When GaBiO4 (P3121) is calculated with SevenNet-0 (machine-learned potential), the cell volume per atom is 16.1 Å3/atom. We ran PBE on Ba2InNbO6 (Amm2) (remark: doubtful) and found that its harmonic mean of the directional hole effective masses is 0.671 mₑ. We ran revPBE+D3(BJ) on Cd2SeTe (No. 160) (-1% biaxial strain in the (0001) plane) (remark: without LO-TO splitting) and found that its highest Γ-point phonon frequency is 185 cm⁻¹. When In2SeS (No. 160) is calculated with optB88-vdW (remark: without LO-TO splitting), the highest Γ-point phonon frequency is 258 cm⁻¹.